formula & symmetry & system & functional & MLIP molecular adsorption energy of H2O (MLIP-relaxed structures) [eV] \\
\hline
Pt8NbTi & R-3m & (0001)-oriented surface & PET-MAD & -0.40 \\